DFT results

Crystal; Symmetry; Case; Functional; Remark; Result
clean wurtzite ZnO(10-10); -; "surface O atom (bonded to 3 Zn, and to Al of the adsorbate; 0.1 Å above the adsorbate-free surface's top heavy atom; O-Zn 1.94 to 2.08 Å, O-adsorbate Al 1.88 Å) beside the adsorbed product of the step AlMe2(OiPr) → AlMe(OiPr)* + Me*, adsorbed at an areal density of 0.75/nm²"; HSE06 ΔSCF on r²SCAN+rVV10 geometries; "its lab check passed, but had no case like this; the product may have lower forms"; "core-level O 1s binding energy (from the vacuum level of the adsorbate-free surface, calibrated to one measured line) 536.00 eV; core-level O 1s binding-energy shift (relative to the substrate's own line) 0.63 eV"
antipolar orthorhombic (Pbca) ZrO2 with Ge on 3.12% of the cation sites and Ti on 3.12% of the cation sites; -; stress-free, one quasi-random Zr30GeTiO64 cell; r²SCAN+rVV10; -; volume per cation site 33.28 Å³
supported tin cluster of 3 atoms on uncovered CoSi2(111) (Si-Co-Si trilayer-terminated); -; non-reacted adsorption configuration; RPBE; the same calculation in r2SCAN+rVV10 missed its lab check; energy of the heaped or upright form less the flat-lying form 1.33 eV
N vacancy in the vicinity of the a-Si3N4/a-Al2O3 interface; -; distance to interface 2 = 1.2 Å, in a-Si3N4, Si coordination number 3; DFT-HSE06; "one site in one model; a metastable level; the defect moves or rebonds away from this site; this method missed its lab check; includes rebonding"; "vertical level above valence band of amorphous Si3N4 (charge 0 to -1) 3.80 eV; relaxation energy after the vertical transition (charge 0 to -1) 1.65 eV; vertical level above valence band of amorphous Si3N4 (charge -1 to 0) 0.80 eV; relaxation energy after the vertical transition (charge -1 to 0) 1.36 eV; mass-weighted displacement ΔQ between the charge states (0/-1) 12.0 amu^½ Å"
wurtzite AlN; P63mc; Y on Al's site next to interstitial N, charge -1; DFT-r2SCAN; -; "Bader charge of N (one atom 3.0 Å from the defect's centre) -2.30 e; Bader charge of N (mean over 2 atoms 3.1 Å from the defect's centre) -2.39 e; Bader charge of N (one atom 3.5 Å from the defect's centre) -2.39 e; Bader charge of Al (one atom 3.5 Å from the defect's centre) 2.40 e; Bader charge of Al (one atom 3.8 Å from the defect's centre) 2.39 e; Bader charge of N (mean over 3 atoms 3.9 Å from the defect's centre) -2.40 e"
hydroxylated α-cristobalite SiO2(101) (single silanols, 4.9 OH/nm²); -; "reaction O-SiH2(NEt2)* + H2O2 → O-SiH2(OOH)* + HNEt2 (co-reactant's ligand exchange; following O-H* + SiH2(NEt2)2 → O-SiH2(NEt2)* + HNEt2; the grafted Si is bonded to one O of the surface), cell area 1.63 nm²"; transition-state theory on rev-vdW-DF2//r²SCAN+rVV10; "r2SCAN+rVV10 missed its lab check on barriers; other bonds change too"; "log10 of the rate constant of crossing the barrier in s⁻¹ (from the adsorbed state, 300 °C) 10.1; log10 of the rate constant of crossing the barrier in s⁻¹ (from the adsorbed state, 400 °C) 10.5"
bare Ru(0001); -; "C atom (bonded to H and 2 C; one of 2 alike) of intact adsorbed PhSH, coverage 0.99 per nm²"; r²SCAN ΔSCF on r²SCAN+rVV10 geometries; "not checked against measurements; at best metastable, as a reacted form is lower"; "core-level C 1s binding-energy shift (relative to C bonded to H and 2 C in gaseous PhSH, a mean over 2 such atoms, after adding the adsorbate-free surface's work function) -0.58 eV; initial-state part of the C 1s shift (relative to C bonded to H and 2 C in gaseous PhSH, a mean over 2 such atoms, after adding the adsorbate-free surface's work function) 2.27 eV; final-state (screening) part of the C 1s shift (relative to C bonded to H and 2 C in gaseous PhSH, a mean over 2 such atoms, after adding the adsorbate-free surface's work function) -2.85 eV"
gas-phase abstraction Al(CH3CH(CH3)O)(CH3)2 + H → Al(CH3CH(CH3)O)(CH2)(CH3) + H2; -; -; PW6B95-D3(BJ)//ωB97X-D3(BJ); -; reaction enthalpy at 298 K -18.4 kJ/mol
3C-SiC; F-43m; B on Si's site next to O on C's site, 3C polytype, charge +1, C3v symmetry, local vibrational mode: the only one, mostly of atoms other than the defect's B and O, 2-fold degenerate, in a phonon gap; DFT-r2SCAN; its lab check passed, but had no case like this; "harmonic wavenumber 700 cm-1; harmonic wavenumber (¹⁰B in place of ¹¹B at the defect's B) 702 cm-1"
CNH(a) → CN(a) + H(a) on Ti5Si3(0001)-Si/Ti; -; -; harmonic transition-state theory on rev-vdW-DF2; "this method missed its lab check on barriers; the program warned about an electronic state"; log10 of the backward rate constant in s⁻¹ (300 °C, per site at unit coverages) 4.6
OH-terminated α-Al2O3(0001) with a bridging-OH coverage of 15.3 per nm²; -; reaction O-H* + Sb(OEt)3 → O-Sb(OEt)2* + EtOH (first ligand exchange), 1.37 nm² supercell; r²SCAN+rVV10; -; length of the new Sb-O bond in the product 1.94 Å
baddeleyite-type HfO2; -; osmium at the hafnium position (OsHf), charge -1, spin 1/2, about C1 symmetry, nucleus: Hf with 7 O at 2.05 to 2.23 Å, 3.16 Å from the atom with the most spin; DD-PBE0 on HSE06 geometries; "hardly checked against measurements for such a metal; the isotropic part lacks core polarization"; "isotropic ¹⁷⁷Hf hyperfine coupling a 19.0 MHz; axial ¹⁷⁷Hf hyperfine coupling b (A∥ = a + 2b) 0.44 MHz"
β-Si3N4(0001) covered with NH2 (6.0 nm⁻²) and NH (6.0 nm⁻²); -; "band of the Si-N stretch of NH2 bonded to Ru and Si (mixed with the motion of the slab's own bonds; one mode per cell) at the reacting site after the step Ru(dmbd)(CO)3 → Ru(dmbd)(CO)2* + CO (dmbd = 2,3-dimethylbutadiene), 1.5 nm² surface cell"; DFT-PBEsol; the product may have lower forms; mean length of the stretching bonds 1.791 Å
reaction Rh(EtCp)(chd)* → Rh(cyclo[CH2CHCHCHCHCH])(EtCp)* + H* on Rh(211) precovered with 7.9 O per nm²; -; 1.78 nm² cell, chd: 1,3-cyclohexadiene; optB88-vdW//rev-vdW-DF2; "the same calculation in rev-vdW-DF2 missed its lab check on clean surfaces' barriers; the layer rearranges into a higher form than its reference, and a lower one may exist; an adsorbate's ring lies on the surface, and has nearly left its metal"; activation barrier from the adsorbed reactant 1.24 eV
second transition state in the aqueous cleavage of the Si-Si bond of SiH2F-SiH3 (a cluster model of silicon) by acid hydrolysis with H3O⁺; -; "3 further explicit waters, etchant at 1 mol/L, associative path; at this point: Si-Si breaks and 2 H transfers"; ωB97M-V/SMD//B3LYP-D4; -; "Si-Si Wiberg bond order (bond to the leaving group) 0.40; intrinsic atomic orbital charge on the central Si 1.30 e; intrinsic atomic orbital charge on the leaving Si -0.08 e"
carbon-doped oxide (SiCOH) with one CH3 per Si (amorphous Si22C22O33H66 model); -; reaction Si-CH3 + HBr → Si-Br + CH4 of one molecule with one Si-CH3 bond, attack at the Si of one SiO2C2 unit, 1.85 Å bond picked for low saddle-point energy, leaving C attached to 3 H and 1 Si at 111°, 111° and 113° to this bond; r²SCAN+rVV10; "barely checked against measurements; the glass is a bond-switching model; probably about 0.2 eV too low, to judge by coupled cluster on molecules"; "transition-state energy (relative to the free gas and the empty glass) 0.98 eV; activation barrier (from the molecule's lowest state beside the bond) 1.31 eV"
a Ge vacancy near the interface of HfO2/SiO2 on Si0.75Ge0.25(001) strained to Si; -; 7.3 Å into the Si0.75Ge0.25 from interface 4, the lower (001) face of Si0.75Ge0.25 against SiO2, at a site bonded to 1 Ge + 3 Si; HISS; "one site in one model; one charge is only metastable; a nearby site is lower; a lower state of another sort isn't counted; not converged with the cell's size; the same calculation in HSE06 missed its lab check"; transition level above valence band of Si0.75Ge0.25 (+2/+1) -0.27 eV
Ge; -; phosphorus substitutional paired with an antimony substitutional (PGe–SbGe), charge-state-specific ground-state geometry; DD-r²SCAN; -; "relaxation volume (charge 0) 9.4 Å³; slope of the formation energy with tensile biaxial strain in the (001) plane (charge 0) -57 meV/%; slope of the formation energy with tensile strain under uniaxial stress along [110] (charge 0, minimum over orientations) -58 meV/%; slope of the formation energy with tensile strain under uniaxial stress along [110] (charge 0, maximum over orientations) 2 meV/%"
wurtzite ZnS with Mg on 33.3% of the cation sites; -; stress-free, one quasi-random Zn32Mg16S48 cell, single domain; DFT (LDA); not checked against measurements; "elastic constant C11 116 GPa; elastic constant C12 61 GPa; elastic constant C13 51 GPa; elastic constant C33 131 GPa; elastic constant C44 24 GPa"
HfO4Zr; #7; lanthanum at the hafnium position paired with an oxygen-site vacancy (LaHf–VO), ferroelectric orthorhombic phase with alternating (001) planes of Hf and Zr, q = 0, S = 1/2, at the O site neighboring 2 Hf and 1 Zr at 2.11 Å on average, near-C1 symmetry; PBEsol on HSE06 geometries; -; "net spin on all the Hf atoms 0.16 electrons; net spin on all the La atoms 0.19 electrons; net spin on all the O atoms 0.32 electrons; net spin on all the Zr atoms 0.34 electrons"
N dangling bond backed by three Ga, with the N replaced by O, near the SiO2/polar Al0.25Ga0.75N interfaces; -; interface 2 (SiO2 on N-polar Al0.25Ga0.75N(000-1)), 1.1 Å into the Al0.25Ga0.75N; DFT-r2SCAN; "one site in one model; not checked against measurements"; passivation reaction energy (negative if exothermic) exchanging atoms with O2 molecules and N2 molecules (Fermi level at mid-gap of Al0.25Ga0.75N) -4.26 eV
loss of the acetylacetonate ligand from Al(acac)Cl2* giving AlCl2* + acac* on Al-terminated NiAl(100); -; acac: acetylacetonate; r²SCAN+rVV10//rev-vdW-DF2; "the same calculation in rev-vdW-DF2 missed its lab check; DFT didn't follow the whole path"; energy of the transition state relative to the gas-phase reactant -2.82 eV
amorphous In-Ga oxide (In:Ga = 2:1); -; "Ga atom (bonded to 5 O; 3.91 Å from the defect) at an O vacancy (charge 0; the missing O was bonded to 2 In and 1 Ga; nearest metals Ga at 1.5 Å, In at 1.9 Å, In at 2.4 Å, In at 3.2 Å and Ga at 3.3 Å)"; LAK on r²SCAN geometries; "such values missed their lab check; a learned potential made the glass"; quadrupole coupling C_Q of ⁷¹Ga 9.4 MHz
the reaction Si3H8* → SiH3SiH2* + SiH3* on Si-terminated C54-TiSi2(111) precovered with 3.9 (Cp) per nm²; -; 1.82 nm² cell; rev-vdW-DF2; "the layer has a lower arrangement that the search missed; the saddle has no imaginary mode on a rigid slab; the layer rearranges into a higher form than its reference, and a lower one may exist; DFT didn't follow the whole path"; "Si-Si distance in the transition state (breaking bond) 2.72 Å; net Bader charge on the adsorbate in the transition state -0.53 e; zero-point correction to the forward barrier -0.02 eV"
RuAl; Pm-3m; dissolved Zr, rich limits set by the pure elements or spontaneous vacancies, ignoring other compounds; PBEsol on r²SCAN geometries; "the same calculation in r2SCAN missed its lab check; this route is in doubt"; "equilibrium activation energy of diffusion by Ru vacancies, from its most stable site (Ru-rich) 5.74 eV; equilibrium activation energy of diffusion by Al vacancies, from its most stable site (Ru-rich) 5.71 eV; equilibrium activation energy of diffusion by Ru vacancies, from its most stable site (Al-rich) 2.72 eV; equilibrium activation energy of diffusion by Al vacancies, from its most stable site (Al-rich) 7.70 eV"
amorphous In-Zn oxide (In:Zn = 2:1); -; "In atom (neighbours O at 2.12, 2.20, 2.22, 2.26 and 2.44 Å; H at 1.81 Å; nearest metal Zn at 3.19 Å; 1.8 Å from the defect) at interstitial H (charge -1; as H on metal; nearest metals In at 1.8 Å, Zn at 2.2 Å, Zn at 2.5 Å, In at 2.7 Å and In at 3.0 Å)"; HSE06 on r²SCAN geometries; "such values missed their lab check, which had only other elements; a learned potential made the glass; usually not the lowest form at this charge; includes a lasting rearrangement of the glass"; "quadrupole coupling C_Q of ¹¹⁵In -318 MHz; field-gradient asymmetry η 0.61"
a-In–Ga–Zn–O with cation ratio In:Ga:Zn = 1:1:4; -; "O atom (bonded to 4 Zn; 3.29 Å from the defect) at an O vacancy holding one H (charge +1; as H on metal; the missing O was bonded to 1 In and 2 Zn; nearest metals Zn at 1.7 Å, Zn at 1.7 Å, Zn at 2.8 Å, In at 3.0 Å and In at 3.3 Å)"; HSE06 on r²SCAN geometries; "such values missed their lab check; a learned potential made the glass; includes a lasting rearrangement of the glass"; quadrupole coupling C_Q of ¹⁷O 2.65 MHz
AsGa; -; platinum at the gallium position (PtGa), charge 0, spin 3/2, about Td symmetry, nucleus: As with 1 Pt at 2.44 Å and 3 Ga at 2.45 to 2.46 Å, 2.44 Å from the atom with the most spin, mean of 4 alike; r²SCAN on HSE06 geometries; the ground state is unsure; "quadrupole coupling eQVzz/h of ⁷⁵As 19.1 MHz; net spin on the atom (in its Voronoi cell) 0.241 electrons"
clean Mo(110) surface after addition of 14.3 H/nm²; -; recoil ejection of Mo from the surface, single MD trajectory, 8.582 eV outward normal recoil of Mo (10 Mo-Mo, 3 Mo-H surface bonds, depth 1.08 Å below the top atom), cell area 0.84 nm², 0 K; r²SCAN molecular dynamics; -; "gain in potential energy (at 134.97 fs) 7.42 eV; gain in potential energy (at 176.77 fs) 7.65 eV"
bare Ti(0001); -; reaction Ti(NMe2)4 → Ti(NMe2)3* + NMe2* (dissociative adsorption), 1.19 nm² cell; r²SCAN+rVV10; "this method missed its lab check on barriers; a higher saddle may lie on the way; r2SCAN+rVV10's magnetism here may be an artefact; the saddle covers only a later part of the step; the saddle covers only part of the step"; reverse barrier 0.07 eV
wurtzite BeO; -; hydrogen at the oxygen position (HO), charge state +1; PBEsol (partly with r²SCAN force constants) + T-matrix; "not checked against measurements; the defect's scattering is probably a little low; a charged defect's resonance can depend on the cell's size"; lowest resonant phonon-scattering frequency (sharp or broad, from the scattering phase shifts) 6.6 THz
elementary step SiH3Cl* → SiH3* + Cl* on the Si termination of tetragonal WSi2(112) at 6.4 nm⁻² Br precoverage; -; supercell area of 1.24 nm²; rev-vdW-DF2; "this method missed its lab check on clean surfaces' barriers; the surface itself rearranges; the layer has a lower arrangement that the search missed; the layer rearranges into a higher form than its reference, and a lower one may exist"; activation barrier from the adsorbed reactant 1.71 eV